Computed values

Q: What does r²SCAN give for Mn3Li2O2Se2 (No. 11)?
A: The theoretical density is 4.59 g/cm^3 and the cohesive energy (E_coh) is 4.09 eV atom⁻¹.

Task: estimate the PBE result for Os4PrB4 (No. 86) (remark: 4f moments left out).
Answer: net spin moment 0.00 μB/atom

Q: What does r2SCAN+U give for VMn3O6 (No. 146)?
A: The net spin moment is 0.40 μB/atom.

Q: What does r²SCAN give for NbCuLi2O4 (No. 63) (spin-paired calculation)?
A: The shear modulus is 22 GPa and the E-modulus is 59 GPa.